Simulation summary

With r2SCAN meta-GGA, we obtain for substitutional S on the Te site at the Zn-core 30° Shockley partial in ZnTe (#216) (Burgers vector 1/6⟨112⟩, line along ⟨110⟩, glide plane (111), core structure: glide set, unreconstructed, one defect per 17.3 Å of line) a shortest interatomic distance to S at the core in charge state 0 of 2.29 Å, a q_Löwdin(S) at the dislocation core, defect charge q = 0 of -1.07 e, a core-centre distance of the minimum-energy site, charge 0 of 2.7 Å and an excess Voronoi volume, in the undecorated dislocation core, of the lowest-energy site for defect charge 0 of -1.9 %. With r2SCAN meta-GGA, we obtain for S_N at an a-type edge threading dislocation in AlN (#186) (Burgers vector 1/3⟨11-20⟩, line along [0001], glide plane (1-100), core structure: 4 ring, one defect per 10.0 Å of line) a nearest-neighbour distance of S in the bulk, charge state +1 of 2.21 Å and a Löwdin charge of S in the bulk, charge state +1 of -0.24 e.